Calculations on Pd$_2$HfGe$_2$ in I4/mmm, #139 with mBEEF yield an electronic DOS in a window of about ±0.2 eV centered on the Fermi energy of 0.441 states/eV per atom.
Calculations on Sn$_3$S$_2$Se$_2$Te$_2$ in P3m1, #156 (on the lattice of Pt3S2Se2Te2) with LDA (remark: doubtful: it relaxed to a cell whose proportions differ from the given one's by over 8%) yield an electronic DOS in a window of about ±0.2 eV centered on the Fermi energy of 0.339 states/eV per atom.
With evGW0@r2SCAN, we obtain for AgRhSnS4 in Imma a calculated smallest direct gap of 1.794 eV.
Calculations on In$_2$GaAlSb$_4$ in I$\bar{4}$, #82 with MGGAC yield a harmonic average of the effective mass of holes over crystal directions of 0.181 mₑ.